DFT results

crystal; space group; theory; lowest zone-centre optic mode frequency (negative when imaginary) [cm-1]; average lattice thermal conductivity at 300 K [W/m-K]; κ_L perpendicular to c at 300 K [W/m-K]; c-axis component of the lattice thermal conductivity tensor at 300 K [W/m-K]; average lattice thermal conductivity of the isotopically pure crystal at 300 K [W/m-K]
rhombohedral AlAsInP; R3m, no. 160; DFT (PBEsol); 59.79; 31.30; 33.59; 26.71; 31.39